Sr3CaS2O2 (P4/mmm)
functional: HSE
remark: doubtful: the cell and its end members may not have kept one structure
mixing energy relative to Sr3CaO4 and Sr3CaS4 in the Pm-3m structure: 281.2 meV/atom